amorphous SiOCN with 11% H (modelled as Si40O40N18C10H14), reaction Si-O + H2O → Si-OH + H-O of one molecule with one Si-O bond, at one 1.63 Å bond picked as typical, with the attacked Si bonded to 2 O, 1 N and 1 C, and the leaving O to 2 Si at an angle of 126° to the bond / r2SCAN+rVV10 (remark: the glass is a bond-switching model; the attacked bond doesn't fully break) / zero-point correction to the transition-state energy (relative to the free gas and the empty glass): -0.01 eV / zero-point correction to the reaction energy (from the free gas and the empty glass): 0.12 eV
glassy Y$_{2}$Si$_{2}$O$_{7}$, reaction Y-O + H2O → Y-OH + H-O of one molecule with one Y-O bond, for one 2.32 Å bond chosen for a low-energy transition state, attacked Y bonded to 8 O, leaving O bonded to 1 Si and 2 Y at 100° and 163° to that bond / r2SCAN+rVV10 (remark: a learned potential made the glass; other bonds change too; the attacked bond doesn't fully break) / zero-point correction to the transition-state energy (relative to the free gas and the empty glass): 0.02 eV / zero-point correction to the reaction energy (from the free gas and the empty glass): 0.11 eV
glassy Zn$_{2}$SiO$_{4}$, reaction Si-O + HF → Si-F + H-O of one molecule with one Si-O bond, attack at Si with 4 O nearest neighbors, breaking a typical 1.65 Å bond to O, which has 1 Si and 2 Zn neighbors and bond angles of 117° and 134° with that bond / r2SCAN+rVV10 (remark: a learned potential made the glass; other bonds change too; the highest of 3 saddles) / zero-point correction to the transition-state energy (relative to the free gas and the empty glass): 0.10 eV
hydrogenated amorphous silicon nitride (SiN:H) with 20% H (modelled as Si44N62H26), reaction Si-N + H2 → Si-H + H-N of one molecule with one Si-N bond, at one 1.71 Å bond picked as typical, with the attacked Si bonded to 4 N, and the leaving N to 3 Si at angles of 117° and 126° to the bond / r2SCAN+rVV10 (remark: the glass is a bond-switching model; the attacked bond doesn't fully break) / zero-point correction to the transition-state energy (relative to the free gas and the empty glass): 0.16 eV / zero-point correction to the reaction energy (from the free gas and the empty glass): 0.30 eV
PSG with a 1:8 P:Si atomic ratio (modeled as Si$_{32}$P$_{4}$O$_{74}$), reaction P-O + HF → P-F + H-O of one molecule with one P-O bond, single site picked for low TS energy, d(P–O) = 1.58 Å, attacked P coordination 4 O, leaving O coordination 1 P + 1 Si, ∠P–O–Si = 137° / r2SCAN+rVV10 (remark: the glass is a bond-switching model; other bonds change too; the highest of 2 saddles; the H passes by way of another atom; a higher saddle may lie on the way) / zero-point correction to the transition-state energy (relative to the free gas and the empty glass): 0.08 eV
Cl-covered Si(001)-2×1, reaction SiH2(g) + Cl* → SiH2Cl* (insertion in a surface bond) at a surface Ge atom next to Si, 2.36 nm² surface cell / r2SCAN+rVV10 (remark: a structure isn't fully relaxed) / zero-point correction to the transition-state energy (relative to the separated reactants): 0.12 eV / zero-point correction to the adsorption energy before reaction: 0.16 eV / zero-point correction to the reaction energy (from the separated reactants to the product): 0.18 eV
borophosphosilicate glass (BPSG) with 3 B and 2 P atoms per 14 Si atoms (Si$_{28}$B$_{6}$P$_{4}$O$_{75}$ cell), reaction P-O + H2O → P-OH + H-O of one molecule with one P-O bond, one site selected for a low-lying product, d(P–O) = 1.58 Å, ∠P–O–Si = 122°, attacked P with 4 O neighbors, leaving O with 1 P and 1 Si / r2SCAN+rVV10 (remark: the glass is a bond-switching model; other bonds change too) / zero-point correction to the transition-state energy (relative to the free gas and the empty glass): 0.01 eV / zero-point correction to the reaction energy (from the free gas and the empty glass): 0.12 eV
amorphous ZrO2, reaction Zr-O + NH3 → Zr-NH2 + H-O of one molecule with one Zr-O bond, at one 2.03 Å bond picked for a low transition state, with the attacked Zr bonded to 7 O, and the leaving O to 3 Zr at angles of 106° and 110° to the bond / r2SCAN+rVV10 (remark: a learned potential made the glass; other bonds change too; the attacked bond doesn't fully break) / zero-point correction to the transition-state energy (relative to the free gas and the empty glass): 0.00 eV / zero-point correction to the reaction energy (from the free gas and the empty glass): 0.13 eV
a-SiCN:H with 39 at.% H (modeled as Si$_{36}$N$_{22}$C$_{28}$H$_{54}$), reaction Si-N + CH3OH → Si-OCH3 + H-N of one molecule with one Si-N bond, attack at the Si of one SiN4 unit, on a typical 1.76 Å bond whose leaving N is linked to 1 H and 2 Si at 112° and 113° to it / r2SCAN+rVV10 (remark: the glass is a bond-switching model; the highest of 2 saddles) / zero-point correction to the transition-state energy (relative to the free gas and the empty glass): 0.11 eV
glassy HfO$_{2}$, reaction Hf-O + H2O → Hf-OH + H-O of one molecule with one Hf-O bond, one scissile bond of 2.08 Å selected for a low-lying transition state, with 6 O around the target Hf and 3 Hf around the leaving O, whose other bonds are at 106° and 147° to it / r2SCAN+rVV10 (remark: a learned potential made the glass; other bonds change too; the attacked bond doesn't fully break) / zero-point correction to the transition-state energy (relative to the free gas and the empty glass): 0.03 eV / zero-point correction to the reaction energy (from the free gas and the empty glass): 0.13 eV
hydrogenated a-SiC containing 42 atom % H (Si$_{40}$C$_{44}$H$_{60}$ supercell), reaction Si-Si + NH3 → Si-NH2 + H-Si of one molecule with one Si-Si bond, at a representative 2.21 Å Si–Si bond, attacked Si coordinated by 1 H, 2 C and 1 Si, leaving Si by 3 C and 1 Si at 88°, 100° and 115° to the bond / r2SCAN+rVV10 (remark: the glass is a bond-switching model; other bonds change too; the attacked bond doesn't fully break) / zero-point correction to the transition-state energy (relative to the free gas and the empty glass): -0.03 eV / zero-point correction to the reaction energy (from the free gas and the empty glass): 0.05 eV
glassy Si$_{3}$N$_{4}$, reaction Si-N + H2S → Si-SH + H-N of one molecule with one Si-N bond, for one representative 1.65 Å Si–N bond, attacked Si coordinated by 4 N, leaving N by 2 Si, Si–N–Si angle 129° / r2SCAN+rVV10 (remark: a learned potential made the glass; other bonds change too; the highest of 2 saddles; the attacked bond doesn't fully break; the search may have missed a lower form) / zero-point correction to the transition-state energy (relative to the free gas and the empty glass): 0.15 eV
hydroxylated (101) face of α-cristobalite (SiO$_{2}$) bearing 4.9 Q³ silanols per nm², etch step (*O)3SnF + HF(g) → (*O)2SnF2···*OH (HF adding across the Sn-O back bond; Sn in place of the reacting Si atom), 1.63 nm² surface cell / r2SCAN+rVV10 / zero-point correction to the transition-state energy (relative to the separated reactants): 0.01 eV / zero-point correction to the reaction energy (from the separated reactants to the product): 0.11 eV
glassy GeO$_{2}$, reaction Ge-O + H2O → Ge-OH + H-O of one molecule with one Ge-O bond, for one representative 1.76 Å Ge–O bond, attacked Ge coordinated by 4 O, leaving O by 2 Ge, Ge–O–Ge angle 126° / r2SCAN+rVV10 (remark: a learned potential made the glass; the highest of 2 saddles) / zero-point correction to the transition-state energy (relative to the free gas and the empty glass): 0.01 eV
otherwise H-terminated 4H-SiC(0001), reaction B(CH3)3(g) → B(CH3)2* + CH3* (dissociative adsorption) at two neighbouring top atoms (bare Si and bare Si), 0.98 nm² surface cell / r2SCAN+rVV10 (remark: its electronic state is in doubt) / zero-point correction to the transition-state energy (relative to the separated reactants): -0.07 eV / zero-point correction to the adsorption energy before reaction: -0.03 eV / zero-point correction to the reaction energy (from the separated reactants to the product): 0.02 eV
a-SiOₓ (x = 1.75, Si$_{40}$O$_{70}$ model), reaction Si-Si + H2O → Si-OH + H-Si of one molecule with one Si-Si bond, at one 2.32 Å bond picked for a low transition state and as typical, with the attacked Si bonded to 3 O and 1 Si, and the leaving Si to 3 O and 1 Si at angles of 103°, 111° and 119° to the bond / r2SCAN+rVV10 (remark: the glass is a bond-switching model; other bonds change too) / zero-point correction to the transition-state energy (relative to the free gas and the empty glass): -0.03 eV / zero-point correction to the reaction energy (from the free gas and the empty glass): 0.10 eV